Within DFT (r2SCAN), ZnHfN2 (Pna2_1, #33) is found to have a density of 8.44 g/cm³, an energy above competing phases of 56 meV/atom and a cohesive energy of 5.47 eV/atom.

Within DFT (r2SCAN), LiTaNb2HO3 (P4/mmm, #123) is found to have a bulk modulus of 237 GPa.

MoOS (R3m, #160) (temperature: 300) was studied in r2SCAN+rVV10, where its lattice thermal conductivity along c at 300 K by the Boltzmann equation in r2SCAN equals 3.75 W/(m K) and its rise in the lattice thermal conductivity in r2SCAN with dispersion forces at 300 K with one isotope of each element equals 12.1 %.

Within hybrid DFT (HSE06), LaY3Rh3PtSbTe3 (Amm2) is found to have a computed least direct gap of 0.83 eV.

Within DD-r2SCANH with spin-orbit coupling, Al2GeO5 (Imm2, #44) is found to have an excess of the least direct gap over the band gap by DD-r2SCANH of 0.00 eV.

Within DFT (r2SCAN), Tm4S3 (Pm-3m, #221) is found to have a logarithmic mean energy of the phonons that couple in r2SCAN of 8.7 meV, a London penetration depth without defects in r2SCAN of 55 nm, a coherence length without defects in r2SCAN of 481 nm, a spread of the superconducting gap over the Fermi surface in r2SCAN of 36 % and a product of λ and the phonons' mean square energy in r2SCAN of 144 meV².

Within r2SCAN0, Ba2MgF6 (P-3m1, #164) is found to have a computed band gap of 10.88 eV.

The (001) surface of Cu2Se (Pca21) was studied in r2SCAN+rVV10, where its surface energy equals 0.21 J/m2.